First-principles data

PBEsol predicts that SnSiO4 in Cmmm (at 10 GPa) has a lowest optical phonon at the zone centre (negative if imaginary) of 104.4 cm⁻¹, a mean lattice thermal conductivity at 300 K of 38.57 W/(m K) and a mean lattice thermal conductivity at 300 K with a single isotope of each element of 40.25 W/(m K).
PBEsol gives Cu2ZnSnSe4 in I-42m (+1% biaxial strain in the (110) plane) a lowest optical phonon at the zone centre (negative if imaginary) of 57.82 cm⁻¹.
r2SCAN predicts that AlGa2InAs4 in Pmm2 (biaxially strained by +1.6% in the (001) plane) has a lowest optical phonon at the zone centre (negative if imaginary) of 58.15 cm⁻¹.
r²SCAN+D4 predicts that BaHBrCl in Pm (+0.5% biaxial strain in the (001) plane) has a lowest optical phonon at the zone centre (negative if imaginary) of 47.20 cm⁻¹, a mean electronic relative permittivity of 3.002 and a long-wavelength refractive index (mean over directions) of 1.732.